First-principles data

Calculations on the reaction O-SiMe2Cl* + O3 → O-SiMeCl(OOOMe)* (oxidant's insertion; following O-H* + SiMe2Cl2 → O-SiMe2Cl* + HCl; the grafted Si is bonded to one O of the surface) on α-cristobalite SiO2(101) with 4.9 single Si-OH groups per nm² (lateral cell area of 1.63 nm²) with RPBE//r2SCAN+rVV10 (remark: not checked against measurements; one determinant describes ozone poorly) yield an activation barrier (from the adsorbed state) of 1.36 eV, a transition-state energy (relative to the separated reactants) of 1.44 eV, a reverse barrier of 3.33 eV and an overall barrier (largest rise from any state to a later one) of 1.44 eV. With r2SCAN+rVV10 on r2SCAN geometries, we obtain for an isolated Y atom dissolved in a-SiOₓ of composition x = 1.5 (averaged over the lowest-energy site in each cell) (remark: not checked against measurements; the glass is a bond-switching model) a transition level above valence band (+3/+1) of 0.24 eV and a transition level above valence band (+1/0) of 2.07 eV. With r2SCAN+rVV10, we obtain for the band of the antisymmetric W-F stretch of F bonded to W (one mode per cell) at the reacting site after the step WF6 → WF5* + F* on Ru(0001), with a quarter layer of O in hcp hollows (2×2) (1.0 nm² cell) (remark: not checked against measurements; the product may have lower forms) an infrared intensity (per cell, field normal to the surface) of 3.1 km/mol. With rev-vdW-DF2 on r2SCAN+rVV10 geometries, we obtain for C/h-BN (one atom on a pristine free-standing monolayer) (remark: barely checked against measurements; a lower state that displaces an atom of the sheet isn't counted) a binding energy (at its deepest site, against the free atom, positive if bound) of 1.15 eV. Calculations on Mg on Hf's site next to W on Hf's site in HfZrO4 (Pc) (polar orthorhombic phase, Hf and Zr in alternate (001) planes, charge -1, spin 1/2, about C1 symmetry, nucleus: O with 2 Zr at 2.13 to 2.22 Å, 1 W at 2.15 Å and 1 Mg at 2.16 Å, 2.15 Å from the atom with the most spin) with DFT-HSE06 (remark: the sign means little, as η is near 1) yield a quadrupole coupling eQVzz/h of ¹⁷O of -1.69 MHz and a field-gradient asymmetry η of 0.94. Calculations on those unreacted O-H bonds that were held in place (5 per cell) around the step O-H* + SiMe3(NMe2) → O-SiMe3* + HNMe2 on a-HfO2 terminated by OH at an areal density of 6.7 nm⁻² (A_cell = 1.2 nm²) with finite-field PBEsol (remark: not checked against measurements; one small patch, and a learned potential made the glass; each bond is taken as a local mode) yield a summed infrared intensity of their stretches (before the step, field normal to the surface) of 359 km/mol. With DFT-HSE06, we obtain for interstitial O in amorphous Ga-Zn oxide (Ga:Zn = 1:2) (at a site where it rests at charge 0 as a peroxide ion, with O bonded to Ga at 1.89 Å, Zn at 1.98 Å, and O bonded to Zn at 1.96 Å, Zn at 1.98 Å) (remark: a learned potential made the glass; not checked against measurements, and a related check on crystals missed; the RPA puts such levels lower in energy; one site in one model; includes a lasting rearrangement of the glass) a transition level below conduction band (0/-2) of 1.52 eV. Calculations on B on Si's site next to Mg on Si's site in 4H-SiC (P63mc) (in its lowest form at each charge) with DFT-r2SCAN (remark: the spin is unsure; not checked against measurements) yield a relaxation volume (charge 0) of 0.8 Å³, a slope of the formation energy with tensile biaxial strain in the (001) plane (charge 0) of -29 meV/%, a slope of the formation energy with tensile strain under uniaxial stress along [100] (charge 0, minimum over orientations) of -25 meV/% and a slope of the formation energy with tensile strain under uniaxial stress along [100] (charge 0, maximum over orientations) of 9 meV/%. With DD-r2SCAN + one-dimensional multiphonon theory with HSE06 coupling, we obtain for interstitial N next to interstitial O in diamond cubic Si (Fd-3m) (net spin 0 μB at charge +1 and 1 μB at charge 0) (remark: one charge is never the lowest (negative U); one vibration describes it poorly; the carrier changes its orbital on the way; such values missed their lab check badly, and real capture can be far faster) a direct multiphonon capture cross-section at 300 K (hole capture at charge 0) of 5.7e-17 cm². Calculations on an α-In2Se3-type monolayer of In2Se2Te (Se-In-Se-In-Te from the bottom) (reversed form, fourfold metal above, in the cell of the polar form with fourfold metal below) with r2SCAN+rVV10 (remark: not checked against measurements) yield an energy relative to the polar form of -1.90 meV per 5-atom cell and an electrostatic potential step (vacuum above minus below) of 1.516 V. With DFT-r2SCAN, we obtain for the 18 non-hydroxyl O atoms (those within 4 Å of the defect) at an O vacancy holding two H (charge +2; as one H on metal and a hydroxyl; the missing O was bonded to 4 In; nearest metals In at 2.1 Å, In at 2.3 Å, In at 2.5 Å, In at 2.6 Å and Ga at 3.3 Å) in amorphous In-Ga-Zn oxide (In:Ga:Zn = 4:1:1) (remark: not checked against measurements; a learned potential made the glass; without the cell's charged background, about 0.2 eV higher per unit of positive charge) a mean initial-state O 1s binding-energy shift (relative to the same atoms without the defect) of 0.23 eV. With DFT-HSE06, we obtain for an O atom (bonded to 1 Zn at 2.03 Å and 2 In at 2.09 to 2.10 Å; 2.6 Å from the defect's centre; 3.1 Å into the amorphous InGaZnO4 from the interface) at a Ga vacancy with added H (charge 0; 1.3 Å into the amorphous InGaZnO4 from the interface) in a stack of a-SiO2/a-InGaZnO4 stack (model 2) (remark: one small model of the interface; includes a wider rearrangement of the stack; atoms move off their sites) an intrinsic-atomic-orbital (IAO) charge of O (ground state) of -0.96 e.